First-principles data

[r2SCAN+rVV10] NiN4H6O4 (C2/m): b lattice parameter = 8.658 angstrom, density ρ = 2.287 g/cm³, avg. NN distance r_NN = 1.170 angstrom, β angle of the conventional unit cell = 99.86 °, minimum distance from Ni to its nearest neighbors = 1.884 angstrom, longest Ni–neighbour distance in the first coordination sphere = 1.892 angstrom
[DFT (PBEsol)] Pd₅Ag (P4/mmm): atomic volume = 14.9 Å³ per atom
[HSE06 hybrid DFT] Hf₃S₅Te (P3m1): computed band gap = 0.00 eV
[DD-RSH-CAM+SOC] Hf₄Se₅S₃ (Pm): computed band gap = 1.15 eV